Within DFT-PBEsol, Sc2Zn2AlInO8 (#8) is found to have a volume of 11.8 Å³/atom.

The point defect Sn_Pd^0 (next to 3 Ag, 3 Pd and 5 Sn) in Pd2AgSn2 (#156) (cell size N_atoms = 30) was studied in DFT-PBEsol, where its density of states within about 0.4 eV of the Fermi level equals 0.327 states/eV per atom.

AlBN2(11-20) (#156) (t_film = 5.7 Å) was studied in HSE06@PBE, where its calculated smallest direct gap equals 3.526 eV.

pyrite-type CdSe2 was studied in DFT-PBE, where its calculated smallest direct gap equals 0.730 eV.

Ti4NbN5 (#71) was studied in PET-OMat-S (machine-learned potential), where its volume equals 9.9 Å³/atom.

A 2D form of InAlS3 (#8) (1L) was studied in PBE+D3(BJ), where its cleavage energy equals 0.31 J/m2.

Within rSCAN, the point defect I_Se in a sheet of WSSe (1/12 substitution) is found to have a calculated widest gap near the Fermi level of 1.573 eV and a calculated gap between filled and empty levels of 0.000 eV.

The point defect Li_i^0 in BiTeCl (#186) (-1% biaxial strain in the (0001) plane of the ordered structure, 24-atom supercell, referenced to the pure elements) was studied in PET-OMat-S (machine-learned potential) (remark: doubtful: it includes the strain energy of another functional's geometry), where its defect formation energy equals -1.30 eV.

Within MACE-MPA-0 (machine-learned potential), the point defect V_Se^0 in Pb2SeTe (#166) (28-atom cell, chemical potentials of the pure elements) is found to have a defect formation energy of 1.83 eV.

The (110) surface of Si3Ge2C3 (Fmm2) (9.5 Å film) was studied in DFT-PBE, where its ionization energy equals 4.73 eV.

Within PBE0@PBE, a 2D form of InTe (#160) (3-layer stack) (remark: doubtful) is found to have an ionization energy of 5.38 eV.

The point defect V_Se^0 (site 1 of 4) in Zn5SSe4 (#8) (30-atom cell, chemical potentials of the pure elements) was studied in DFT (LDA) (remark: doubtful: it includes the strain energy of another functional's geometry), where its defect formation energy equals 4.11 eV.

Within DFT (r2SCAN), SnSi3(0 1 0) (#42) (slab thickness 19.3 Å, H-passivated) is found to have an ionization energy of 4.40 eV.

Within PBE+D3(BJ), a neutral S-on-Pt antisite (site 1 of 3) in Pt3SSe5 (P3m1) (36-atom cell) is found to have a density of states within about 0.4 eV of the Fermi level of 0.255 states/eV per atom.

zinc-blende BeS (F-43m) was studied in DFT-PBE, where its static permittivity equals 7.3.

Within LDA (VWN), a (0001) film of Ir2Ni (about 13 Å thick ({111} on the underlying cubic axes), with Ru for the outermost Ir) (remark: doubtful) is found to have a net moment of 0.00 μB/atom.

Within DFT-PBE, HfZrO4 (#65) is found to have a lattice constant a of 6.906 Å, a lattice constant b of 6.918 Å and a lattice constant c of 3.251 Å.

Within DFT (r2SCAN), the point defect Al_Mg (site 3 of 4) in Mg2ZnO3 (#156) (dopant: Al, 8.33%) is found to have a lattice constant a of 3.280 Å, a lattice constant c of 15.19 Å, a mean distance from the doped site to its 4 nearest neighbours of 1.805 Å and a change in volume per atom of -0.045 %.

Within DFT-PBE, a neutral Ba vacancy in double perovskite Ba2MgWO6 (Fm-3m) (30-atom cell, from the pure elements) is found to have a defect formation energy of 8.56 eV.

Ti4CN (#65) was studied in DFT-PBE, where its volume equals 12.8 Å³/atom.

The point defect In_Mg in Mg8SiGe3 (#221) (1/16 substitution) was studied in DFT-PBE, where its lattice constant a equals 6.421 Å, its mean distance from the doped site to its 4 nearest neighbours equals 2.820 Å and its change in volume per atom equals 1.137 %.

Within DFT-PBEsol, Ru2GeSi (#4) is found to have an energy of formation of -0.49 eV/atom.

Within SevenNet-0 (machine-learned potential), LaScYSbO6 (#146) is found to have an energy of formation of -2.87 eV/atom.

FeB-type HfSi(0 0 1) (#62) (t_film = 13.0 Å) was studied in DFT (r2SCAN) (remark: doubtful: it includes the strain energy of another functional's geometry), where its surface energy equals 2.51 J/m2.